compound & space group & system & method & remark & result & observed \\
\hline
V$_{3}$P & Pm-3n & - & LAK & - & calculated band gap 0.00 eV & - \\
Zr$_{2}$Y$_{3}$CaN$_{6}$ & C2/m & neutral vacant nitrogen site (next to 1 Ca, 3 Y and 2 Zr), 36 atoms per supercell & r2SCAN meta-GGA & - & N(E) within ~0.4 eV of E$_{F}$ 0.172 states/eV per atom & - \\
ordered Bi$_{2}$S$_{0.5}$Se$_{2.5}$ & Cm & - & r2SCAN+D3(BJ) & - & V/N 28.6 A^3/atom & - \\
ordered Ba$_{3}$Hf$_{1.5}$Zr$_{0.5}$O$_{7}$ & Amm2 & - & DFT (PBEsol) & - & formation enthalpy -3.37 eV per atom & - \\
ordered Sn$_{0.75}$Ge$_{0.25}$S$_{0.25}$Se$_{1.75}$ & P3m1 & bismuth on the selenium site (site 6 of 7), site fraction 1/21 & rVV10 & doubtful & substitution energy 0.60 eV & - \\
RhCs$_{2}$F$_{4}$Cl$_{2}$ & I4/mmm & (100)-oriented surface, slab thickness = 13.8 Å & DFT (PBEsol) & - & calculated band gap 0.00 eV & - \\
rutile VO2 & P42/mnm & - & DFT-LDA & - & N(E) within ~0.2 eV of E$_{F}$ 0.530 states/eV per atom; spin polarisation near the Fermi level 83.90 %; maximum spin magnetic moment on a single atom 1.113 μB & - \\
In$_{3}$Hf$_{5}$ & Cmmm & neutral vacant indium site (next to 8 Hf and 4 In), In-rich case, periodic cell with 32 atoms & r2SCAN meta-GGA & - & energy of formation 2.13 eV & - \\
GaCrAg$_{2}$F$_{8}$ & Cmmm & - & HISS & - & magnetic moment 0.25 μB per atom & - \\
MoNbHf$_{2}$C$_{4}$ & R3m & (11-20)-oriented surface, slab thickness = 8.0 Å & AM05 & doubtful: it includes the strain energy of another functional's geometry & surface energy γ 3.36 J/m2 & - \\
Sn$_{3}$Ag$_{8}$ & C2/m & antimony on the tin site (next to 11 Ag and 1 Sn), site fraction 1/9 & vdW-DF & doubtful: it includes the strain energy of another functional's geometry & substitution energy 0.15 eV & - \\
ordered In$_{0.5}$Ga$_{0.25}$Al$_{0.25}$P & Pm & germanium on the phosphorus site (site 3 of 8), site fraction 1/16 & PBEsol+D3(BJ) & - & calculated width of the largest electronic gap close to E$_{F}$ 0.842 eV; calculated E$_{gap}$ (HOMO-LUMO) 0.000 eV & undoped In0.5Ga0.25Al0.25P (alloy, F-43m): band gap 2.25 eV (disordered alloy, at direct-indirect crossover composition) \\
La$_{2}$Se$_{3}$ & R-3c & (0001)-oriented surface, slab thickness = 9.8 Å & HSE06 hybrid DFT & - & calculated band gap 3.21 eV & bulk La2Se3 (I-43d): band gap 2.3 eV \\
WMoGeSi3 & Cmcm & - & MACE-MPA-0 (machine-learned potential) & - & lowest ω$_{opt}$(Γ) (< 0 if imaginary) 102.3 1/cm & - \\
Al$_{2}$CoFe & - & (110) film, ~8 Å thick, outermost Co replaced by Pt & r2SCAN meta-GGA & doubtful & vacuum work function 4.89 eV & - \\
delafossite AlAgO$_{2}$ & R-3m & niobium on the aluminum site, site fraction 1/13 & PET-MAD-S 1.6+D3(BJ) (machine-learned potential) & - & substitution energy 2.40 eV & - \\